CoFe2 (I4/mmm, No. 139) was studied in DFT (r2SCAN), where its shear modulus of elasticity equals 105 GPa and its E equals 268 GPa.

Within r²SCAN+rVV10, ordered chalcopyrite SnZnP2 (112) (remark: may be polar) is found to have a surface energy of 1.15 J/m2.

Fe2GdB2 (I4/mmm, No. 139) was studied in PBEsol+DMFT at 600 K with a fixed double counting, where its magnetic-ion character at the poorer band edge in DMFT, set to 0 if gapless or if a wide band determines the gap equals 0.00 % and its site-averaged persistent magnetic moment μ_Fe in DMFT equals 0.69 Bohr magnetons.

Within DFT (r2SCAN), orthorhombic Cu3Ge is found to have an E_f of 0.01 eV per atom.